Computed values

With ωB97M-V with measured sublimation enthalpies, we obtain for the reaction Ni(acac)2(g) → Ni(s) + 3 C2H4(g) + 4 CO(g) + H2(g) (acac: acetylacetonate) (remark: this method missed its lab check) a ΔH_rxn(298 K) of 4.71 eV.
Calculations on the reaction NiCp(NO)(g) + 2/3 Si3H8(g) → NiSi2(s) + 2 C2H2(g) + CO(g) + 5/3 H2(g) + NH3(g) with CCSD(T) with measured sublimation enthalpies and rev-vdW-DF2's formation energy of the solid yield a ΔH_rxn(298 K) of -0.19 eV.
With CCSD(T) with measured sublimation enthalpies and rev-vdW-DF2's formation energy of the solid, we obtain for the reaction Ti(CH3)2Cp2(g) + SiH4(g) → TiSi(s) + 16/7 CpH(g) + 2 H2(g) + 4/7 CH4(g) a ΔH_rxn(298 K) of 0.49 eV.
With ωB97M(2) with measured sublimation enthalpies, we obtain for the reaction WF6(g) + 2 NH3(g) → W(s) + N2(g) + 6 HF(g) (remark: the same calculation in ωB97M-V missed its lab check) a ΔH_rxn(298 K) of 3.23 eV.
With ωB97M-V with measured sublimation enthalpies and rev-vdW-DF2's formation energy of the solid, we obtain for the reaction Al(CH3CH(CH2)CH3)3(g) + Ru(dmbd)(CO)3(g) → RuAl(s) + dmbd(g) + 3 CH3C(CH2)CH3(g) + 3 CO(g) + 3/2 H2(g) (dmbd: 2,3-dimethylbutadiene) (remark: this method missed its lab check) a ΔH_rxn(298 K) of 2.21 eV.
Calculations on the reaction Co(iPr-amd)2(g) + 2 SiH3CH3(g) → CoSi2(s) + 2 HiPr-amd(g) + C2H4(g) + 3 H2(g) (HiPr-amd: N,N'-diisopropylacetamidine, iPr-amd: N,N'-diisopropylacetamidinate) with ωB97M-V with measured sublimation enthalpies and rev-vdW-DF2's formation energy of the solid (remark: this method missed its lab check) yield a ΔH_rxn(298 K) of -1.13 eV.
Calculations on the reaction Ni(iPr-amd)2(g) + AlH3(N(CH3)3)(g) → NiAl(s) + 2 CH3CH(CH3)NC(CH3)NC(CH3)CH3(g) + N(CH3)3(g) + 5/2 H2(g) (iPr-amd: N,N'-diisopropylacetamidinate) with ωB97M-V with measured sublimation enthalpies and rev-vdW-DF2's formation energy of the solid (remark: this method missed its lab check) yield a ΔH_rxn(298 K) of -0.55 eV.
Calculations on the net deposition reaction 5TiCl₄(g) + 13SiH₃CH₃(g) = Ti₅Si₃(s) + 10SiCl₂(g) + 13H₂(g) + 13CH₄(g) with ωB97M(2) with measured sublimation enthalpies and rev-vdW-DF2's formation energy of the solid (remark: the same calculation in ωB97M-V missed its lab check) yield a ΔH_rxn(298 K) of 10.92 eV.
With ωB97M(2) with measured sublimation enthalpies, we obtain for the reaction Co(tmeda)Cl2(g) + 2/7 O2(g) → Co(s) + 6/7 tmeda(g) + 2/7 HCN(g) + 4/7 CO(g) + 2 HCl(g) (tmeda: tetramethylethylenediamine) (remark: the same calculation in ωB97M-V missed its lab check) a ΔH_rxn(298 K) of 1.36 eV.
Calculations on the reaction 5/2 AlH3(N(CH3)3)(g) + 1/4 [CuCl]4(g) → CuAl2(s) + 1/2 AlHCl2(g) + 5/2 N(CH3)3(g) + 7/2 H2(g) with ωB97M(2) with measured sublimation enthalpies and rev-vdW-DF2's formation energy of the solid (remark: the same calculation in ωB97M-V missed its lab check) yield a ΔH_rxn(298 K) of -0.73 eV.
With ωB97M-V with measured sublimation enthalpies and rev-vdW-DF2's formation energy of the solid, we obtain for the gas–solid reaction 5 MoI₄(g) + 3 SiHCl₃(g) + 3 H₂(g) → Mo₅Si₃(s) + 10 I2(g) + 9 HCl(g) (remark: this method missed its lab check) a ΔH_rxn(298 K) of 3.92 eV.
Calculations on the reaction 9 Cu(hfac)(vtms)(g) + 67 [Al(CH3)2Cl]2(g) + 117/2 H2(g) → Cu9Al4(s) + 63 AlH(CH3)2(g) + 67 Al(CH3)Cl2(g) + 9 vtms(g) + 18 C2H2(g) + 18 CO(g) + 66 CH3(g) + 54 HF(g) (hfac: hexafluoroacetylacetonate, vtms: vinyltrimethylsilane, SiC5H12) with ωB97M-V with measured sublimation enthalpies and rev-vdW-DF2's formation energy of the solid (remark: this method missed its lab check) yield a ΔH_rxn(298 K) of 267.73 eV.
With CCSD(T) with measured sublimation enthalpies, we obtain for Rh deposition via RhF₆(g) + 3/4 Si₂H₆(g) → Rh(s) + 3/2 SiF₄(g) + 9/4 H₂(g) a ΔH_rxn(298 K) of -19.08 eV.
With CCSD(T) with measured sublimation enthalpies, we obtain for the reaction Zn(C2H5)2(g) + 1/4 [CuCl]4(g) → Cu(s) + Zn(C2H5)Cl(g) + 1/2 C2H4(g) + 1/2 C2H6(g) a ΔH_rxn(298 K) of -0.74 eV.
Calculations on the reaction Sc(Me-amd)Cp2(g) + 1/2 Si2Cl6(g) → ScSi(s) + 2 CpH(g) + 2 C2H2(g) + N2(g) + 3 HCl(g) (Me-amd: N,N'-dimethylacetamidinate) with ωB97M(2) with measured sublimation enthalpies and rev-vdW-DF2's formation energy of the solid (remark: the same calculation in ωB97M-V missed its lab check) yield a ΔH_rxn(298 K) of 9.56 eV.
With ωB97M(2) with measured sublimation enthalpies, we obtain for the reaction Ru(hfac)2(CO)2(g) + CH3CH2OH(g) → Ru(s) + 2 Hhfac(g) + CH3CHO(g) + 2 CO(g) (Hhfac: hexafluoroacetylacetone (enol), hfac: hexafluoroacetylacetonate) (remark: the same calculation in ωB97M-V missed its lab check) a ΔH_rxn(298 K) of 2.39 eV.
Calculations on the reaction Ir(CH2CHCHCH2)Cp(g) + 2/11 (CH3)3CNH2(g) → Ir(s) + CpH(g) + 25/22 CH2CHCHCH2(g) + 2/11 HCN(g) with ωB97M(2) with measured sublimation enthalpies (remark: the same calculation in ωB97M-V missed its lab check) yield a ΔH_rxn(298 K) of 1.24 eV.
Calculations on the reaction MoBr4(g) + 3/2 Si2H6(g) → MoSi2(s) + SiBr4(g) + 9/2 H2(g) with ωB97M-V with measured sublimation enthalpies and rev-vdW-DF2's formation energy of the solid (remark: this method missed its lab check) yield a ΔH_rxn(298 K) of -5.28 eV.
Calculations on the reaction Pt(CH3)3Cp(g) + (CH3)3CNH2(g) → Pt(s) + CH3C(CH2)NH2(g) + 9/2 C2H4(g) with CCSD(T) with measured sublimation enthalpies yield a ΔH_rxn(298 K) of 1.48 eV.
Calculations on the reaction Ni(CH2CHCH2)Cp(g) + 7/2 AlH3(N(CH3)3)(g) → NiAl3(s) + 1/2 AlCp(g) + 1/2 CpH(g) + 7/2 N(CH3)3(g) + C2H4(g) + 7/2 H2(g) + CH4(g) with ωB97M(2) with measured sublimation enthalpies and rev-vdW-DF2's formation energy of the solid (remark: the same calculation in ωB97M-V missed its lab check) yield a ΔH_rxn(298 K) of -0.78 eV.